Computed values

crystal & space group & functional & volume [Å³/atom] \\
\hline
trigonal sodium mercury fluoride Na$_6$Hg$_3$F$_{14}$ & P3, #143 & DFT (r2SCAN) & 15 \\